Calculated properties

Calculations on AgCuBa4Sb2O8 [I4/mmm, No. 139] with DFT (r2SCAN) yield a V/N of 19 Å3/atom.

With PET-OMat-S (machine-learned potential), we obtain for CrNi4Au3 [I4/mmm] a heat of formation of 0.1 eV/atom.